First-principles data

The Te_{I} defect in AuI (P4_2/ncm) (25% Te doping, +3% biaxial strain in the (001) plane) was studied in PBE+D3(BJ) (remark: doubtful: the moment doesn't fit the electron count, so bands are partly filled on this k-mesh), where its net spin magnetisation per cell equals 0.667 μB and its largest single-site spin moment (m_max) equals 0.226 μB. The Sb_{Ge} defect (site 1 of 2) in Ge-III (1 in every 24 substituted) was studied in r²SCAN (remark: doubtful: it includes the strain energy of another functional's geometry), where its ΔE_sub equals 0.76 eV. Within RPBE, MgCdSe2 (P6_3mc) (remark: doubtful: it includes the strain energy of another functional's geometry) is found to have an E_form of -0.94 eV atom⁻¹. Within PBE0@PBE, the (100) face of InGaSTe (Pmn2_1) (film thickness 4.1 Å) is found to have an IP of 5.99 eV.